Computed values

With HSE06, we obtain for the point defect Rh_Hf in HfZrO4 (Pc, #7) (polar orthorhombic phase, Hf and Zr in alternate (001) planes, charge 0, spin 1/2, about C1 symmetry, nucleus: O with 1 Rh at 1.94 Å and 2 Zr at 2.06 to 2.21 Å, 1.94 Å from the atom with the most spin) a p contribution to the site's PAW-sphere spin magnetisation of 0.050 electrons.

With HSE06, we obtain for Al on Zr's site next to C on O's site in monoclinic ZrO2 (P21/c) (charge 0, spin 1/2, on the O site with 3 Zr at a mean 2.09 Å, about C1 symmetry, nucleus: O with 4 Zr at 2.12 to 2.37 Å, 2.84 Å from the atom with the most spin) (remark: this charge is never the stable one) a p contribution to the site's PAW-sphere spin magnetisation of 0.011 electrons.

With HSE06, we obtain for the point defect Be_Al in wurtzite AlN (charge 0, spin 1/2, about C3v symmetry, nucleus: Be with 3 N at 1.72 Å, part of the defect, 2.57 Å from the atom with the most spin) a p contribution to the site's PAW-sphere spin magnetisation of -0.002 electrons.

With HSE06, we obtain for Rh on Si's site in beta-Si3N4 (P63/m) (charge -2, spin 3/2, about Cs symmetry, nucleus: N with 3 Si at 1.71 to 1.74 Å, 4.53 Å from the atom with the most spin) a p contribution to the site's PAW-sphere spin magnetisation of 0.007 electrons.

With HSE06, we obtain for the Cl_O–Ga_Al complex in alpha-Al2O3 (charge 0, spin 1/2, about C1 symmetry, nucleus: O with 3 Al at 1.81 to 1.93 Å and 1 Ga at 1.90 Å, 1.9 Å from the atom with the most spin) (remark: this charge is never the stable one) a p contribution to the site's PAW-sphere spin magnetisation of 0.089 electrons.

Calculations on the P_Si–Ti_Hf complex in zircon-type HfSiO4 (charge -1, spin 1, about Cs symmetry, nucleus: O with 1 Si at 1.61 Å, 1 Hf at 2.13 Å and 1 Ti at 2.22 Å, 2.22 Å from the atom with the most spin) with HSE06 yield a p contribution to the site's PAW-sphere spin magnetisation of -0.002 electrons.

With HSE06, we obtain for O on P's site next to interstitial H in zinc-blende InP (F-43m) (charge +1, spin 1/2, about C3v symmetry, nucleus: O with 1 H at 0.99 Å and 3 In at 2.39 to 2.41 Å, part of the defect, 0.99 Å from the atom with the most spin) (remark: this charge is never the stable one) a p contribution to the site's PAW-sphere spin magnetisation of 0.037 electrons.

Calculations on the point defect Zn_Y in cubic Y2O3 (Ia-3, #206) (charge +1, spin 1, on the Y site with 6 O at a mean 2.28 Å, about C2 symmetry, nucleus: O with 1 Zn at 2.00 Å and 3 Y at 2.29 to 2.33 Å, 3.02 Å from the atom with the most spin, mean of 2 alike) with HSE06 (remark: a lower, rearranged state exists) yield a p contribution to the site's PAW-sphere spin magnetisation of 0.025 electrons.